First-principles data

A sheet of HfSe2 was studied in HSE06@PBE, where its computed band gap E_g equals 1.22 eV.